| Formula | Symmetry | System | Theory | Remark | Result |
|---|---|---|---|---|---|
| reaction Rh(Me-amd)(CO)2(g) + 9/4 O2(g) → Rh(s) + 2 CO2(g) + 2 HCN(g) + 2 CO(g) + 3 H2(g) + 1/2 H2O(g) | - | Me-amd: N,N'-dimethylacetamidinate | RPBE//rev-vdW-DF2 | this method missed its lab check, putting depositions too far uphill | electronic reaction energy -4.56 eV; reaction free energy with each gas at 1 bar (200 °C) -9.31 eV; reaction free energy with each gas at 1 bar (300 °C) -10.13 eV; reaction free energy with each gas at 1 bar (400 °C) -10.95 eV |
| B-doped wurtzite Al0.75Sc0.25N with B on 8.33% of cation sites | - | (0001) film at +2% biaxial strain, one quasi-random Al32Sc12B4N48 cell, single domain | LDA | not checked against measurements | elastic constant C11 280 GPa; elastic constant C12 131 GPa; elastic constant C13 122 GPa; elastic constant C33 174 GPa; elastic constant C44 110 GPa |
| periclase (magnesium monoxide) | - | substitutional platinum impurity at the magnesium site (Pt_Mg), in its lowest form at each charge | r2SCAN | not checked against measurements | relaxation volume (charge +1, Fermi level at the valence band top) 5.6 Å³; relaxation volume (charge +1, Fermi level at the conduction band bottom) 15.4 Å³ |
| amorphous form of InGaZnO4 | - | O atom (neighbours Ga at 1.96 Å (which has 3 O), Ga at 2.00 Å (5 O), Zn at 2.04 Å (4 O), In at 2.30 Å (5 O); 2.87 Å from the defect) at an O vacancy (charge +1; the missing O was bonded to 1 In, 2 Ga and 1 Zn; nearest metals Ga at 2.0 Å, In at 2.4 Å, Ga at 2.5 Å, Ga at 2.8 Å and Zn at 2.9 Å) | r2SCAN | not checked against measurements; a learned potential made the glass; it may ionize in a larger cell; this form is never the stable one in HSE06 | isotropic ¹⁷O hyperfine coupling -96.0 MHz; principal ¹⁷O hyperfine value (smallest in size) -86.0 MHz; principal ¹⁷O hyperfine value (middle in size) -87.0 MHz; principal ¹⁷O hyperfine value (largest in size) -114 MHz |
| polar Pca2₁ phase of Hf0.5Zr0.5O2 with 3.12 cat.% Ca and compensating vacancies on 1.56% of O sites | - | (111) film at -3% biaxial strain, one quasi-random Zr16Hf15CaO63 cell, single domain, axis 1 the long one and 3 along the polarization as counted from fluorite | PBEsol | not checked against measurements | elastic constant C11 414 GPa; elastic constant C22 392 GPa; elastic constant C33 373 GPa; elastic constant C23 135 GPa; elastic constant C13 148 GPa; elastic constant C12 181 GPa |
| W(110), with half a layer of O in threefold hollows (2×1) | - | reaction H2 → H* + H* (with one H going to the surface's O), 1.13 nm² cell | rev-vdW-DF2//r2SCAN+rVV10 | r2SCAN+rVV10 missed its lab check on barriers; a lower path may exist | activation barrier (from the adsorbed state) 0.98 eV; transition-state energy (relative to the separated reactants) 0.93 eV |
| a-Si2N2O with mixed termination (1.7 NH2 + 3.4 OH + 3.4 NH per nm²) | - | reaction O-[C3H9Si]* + MoCl5 → O-MoCl4* + [C3H9Si]Cl at a full inhibitor layer of (dimethylamino)trimethylsilane (bound by SiMe3(NMe2) + H* → SiC3H9* + C2H7N; 2.5 per nm²), less one molecule per cell,, 1.18 nm² cell, gas at 10 Pa | transition-state theory on optB88-vdW//r2SCAN+rVV10 | not checked against measurements; its edge-sharing tetrahedra may be unusually reactive; one patch of a glass that a learned potential made; the slab has a lower form; with estimated vibrations | log10 of the net rate per site in s⁻¹, ignoring competing reactions (250 °C) -17.0; log10 of the net rate per site in s⁻¹, ignoring competing reactions (400 °C) -14.0; log10 of the net rate per site in s⁻¹, ignoring competing reactions (550 °C) -12.0 |
| hydrogenated amorphous silicon carbide (SiC:H) with 42% H (modelled as Si40C44H60) | - | reaction Si-Si + HCl → Si-Cl + H-Si of one molecule with one Si-Si bond, at one 2.39 Å bond picked as typical, with the attacked Si bonded to 2 C and 2 Si, and the leaving Si to 1 H, 2 C and 1 Si at angles of 98°, 116° and 116° to the bond, at the transition state | r2SCAN+rVV10 | the glass is a bond-switching model | imaginary wavenumber with the rest of the glass held still 922 cm-1; distance from the attacked Si to the leaving Si 2.75 Å; distance from the attacked Si to the molecule's Cl 2.88 Å; distance from the molecule's Cl to the transferred H 1.69 Å; distance from the leaving Si to the transferred H 2.13 Å |
| h-BN-like AlN with 16.7% B substitution on the cation sublattice, layers constrained to be planar | - | stress-free, one quasi-random Al40B8N48 cell | HSE06 on r2SCAN+rVV10 geometries | this method missed its lab check | theoretical band gap (counting any defect levels) 4.51 eV |
| oxidation of the Si-Si bond in the silicon cluster model SiH2(SiH3)-SiH3 by Cl2 in aqueous solution | - | 3 further explicit waters, etchant at 1 mol/L, one-step oxidation | LC-ωPBE-D3(BJ)/SMD//B3LYP-D4 | this method missed its lab check; the change with temperature is unreliable | log10 of the Eyring rate per bond in s⁻¹ (80 °C, 1 mol/L of etchant) -5.3 |
| bond scission of adsorbed BHCl that gives BCl* and H* on ruthenium (0001) | - | - | RPBE//rev-vdW-DF2 | not checked against measurements | reaction energy (each species adsorbed separately) -0.36 eV |
| Mg-Ge co-doped wurtzite GaN with 12.5% Mg and 12.5% Ge on the cation sites | - | stress-free, one quasi-random Ga36Mg6Ge6N48 cell, single domain | LDA | not checked against measurements | piezoelectric constant e33 0.90 C/m²; piezoelectric constant e31 -0.47 C/m²; piezoelectric constant e15 -0.33 C/m²; piezoelectric constant e31,f of a clamped film -0.71 C/m² |
| the gas-phase reaction Zn(OiPr)2 → Zn(OiPr) + OiPr | - | - | a collision-limit estimate on PBE0-D3(BJ) | not checked against measurements | log10 of an upper bound on the high-pressure rate constant in s⁻¹ (200 °C) -17.7; log10 of an upper bound on the high-pressure rate constant in s⁻¹ (300 °C) -11.1; log10 of an upper bound on the high-pressure rate constant in s⁻¹ (400 °C) -6.5 |
| amorphous multicomponent oxide with In, Ga and Zn cations in a mole ratio of 1:3:6 | - | O atom (bonded to 4 Zn; 3.51 Å from the defect) at an O vacancy holding one H (charge +1; as H on metal; the missing O was bonded to 2 Ga and 2 Zn; nearest metals Ga at 1.8 Å, Ga at 2.3 Å, Zn at 2.3 Å, Zn at 2.5 Å and Zn at 3.2 Å) | LAK on r2SCAN geometries | such values missed their lab check; a learned potential made the glass | quadrupole coupling C_Q of ¹⁷O -1.90 MHz |
| In-Zn-O in the amorphous phase (In:Zn at. ratio 1:1) | - | Zn atom (neighbours O at 1.90, 1.93, 1.94 and 2.05 Å; nearest metal Zn at 2.81 Å; 3.14 Å from the defect) at interstitial H (charge +1; as a hydroxyl; nearest metals Zn at 2.3 Å, Zn at 2.5 Å, In at 2.7 Å, Zn at 2.7 Å and In at 2.9 Å) | r2SCAN ΔSCF | not checked against measurements; a learned potential made the glass; includes a lasting rearrangement of the glass; without the cell's charged background, about 0.2 eV higher per unit of positive charge | core-level Zn 2p binding-energy shift (relative to its element's mean in the defect-free film) 0.20 eV |
| single-layer SnSe2 stacked on single-layer GaSe in the parallel AbbA BcA arrangement | - | sites lettered from the bottom, anions in capitals, strained to a common lattice | HSE06 on r2SCAN+rVV10 geometries | not checked against measurements | theoretical band gap 1.19 eV |
| gaseous Ti(NEtMe)3⁻ | - | triplet, anion of: tris(ethylmethylamido)titanium | B2GP-PLYP-D3(BJ)//ωB97X-D3(BJ) | the singlet is spin-contaminated, so the true gap is probably about twice this | electronic energy of the singlet relative to the triplet 0.17 eV |
| second intermediate in the aqueous cleavage of the Si-Si bond of Si(SiH3)(OH)2-SiH3 (a cluster model of silicon) by OH⁻ with N(CH3)4⁺ | - | 3 further explicit waters, etchant at 1 mol/L, its parts already together, associative path; at this point: with the bond broken and a new group on the center | B3LYP-D4/C-PCM | - | Si-Si distance (bond to the leaving group) 4.155 Å |
| zincblende Ge0.5Si0.5 | - | substitutional cobalt impurity at the silicon site (Co_Si) | HSE06 | - | distance from the Co atom to its nearest neighbour, Ge (charge 0) 2.38 Å; displacement of the Co atom from the lattice site (charge 0) 0.03 Å; distance from the Co atom to its nearest neighbour, Ge (charge -1) 2.35 Å; displacement of the Co atom from the lattice site (charge -1) 0.04 Å; distance from the Co atom to its nearest neighbour, Ge (charge -2) 2.33 Å; displacement of the Co atom from the lattice site (charge -2) 0.05 Å |
| amorphous multicomponent oxide with In, Ga and Zn cations in a mole ratio of 4:2:3 | - | Zn atom (bonded to 4 O; to 3 O without the defect; 3.46 Å from the defect) at interstitial H (charge -1; as H on metal; nearest metals In at 1.9 Å, In at 1.9 Å, Zn at 3.5 Å, Zn at 3.5 Å and In at 3.6 Å) | r2SCAN | not checked against measurements; a learned potential made the glass; usually not the lowest form at this charge; includes a lasting rearrangement of the glass; without the cell's charged background, about 0.2 eV higher per unit of positive charge; with the core hole its sign may differ | initial-state Zn 1s binding-energy shift (relative to its element's mean in the defect-free film) 0.16 eV; initial-state Zn 1s binding-energy shift (relative to the same atom without the defect) -0.55 eV |
| reaction Al(CH3)2Cl* → Al(CH3)2* + Cl* on Al-terminated θ-CuAl2(001) precovered with 15.7 Al per nm² | - | 1.46 nm² cell | rev-vdW-DF2 | this method missed its lab check on clean surfaces' barriers; the surface itself rearranges | activation barrier from the adsorbed reactant 0.27 eV; reverse activation barrier from the separately adsorbed products 0.16 eV; energy of the transition state relative to the gas-phase reactant -0.92 eV; energy of the transition state less that on the clean surface, both relative to the gas 0.00 eV |
| gas-phase dissociative ionization e⁻ + LaMeCl2 → LaMeCl⁺ + Cl + 2 e⁻ | - | - | B2GP-PLYP-D3(BJ)//ωB97X-D3(BJ) | not checked against measurements | thermochemical threshold energy at 0 K 10.86 eV |
| beta-trisilicon tetranitride | P63/m | substitutional antimony impurity at the nitrogen site (Sb_N), on the N site with 3 Si neighbours at a mean 1.74 Å, net spin 0 μB at charge -2 and 1 μB at charge -3 | r2SCAN | it has rearranged away from the named sites; one charge is never the lowest (negative U); such values missed their lab check | relaxation energy (charge -2, from the geometry of charge -3) 1.06 eV; Huang Rhys factor (charge -2, from the geometry of charge -3) 37; effective phonon energy (charge -2, along the -2/-3 configuration coordinate) 24 meV; relaxation energy (charge -3, from the geometry of charge -2) 0.81 eV; Huang Rhys factor (charge -3, from the geometry of charge -2) 28; effective phonon energy (charge -3, along the -2/-3 configuration coordinate) 23 meV |
| cleavage of SiCl2CH2CHCH2* into CH2CHCH2* and SiCl2* on δ-Ni2Si(100) terminated by Ni (axis convention b < a < c) | - | - | RPBE//rev-vdW-DF2 | - | activation barrier from the adsorbed reactant 1.02 eV |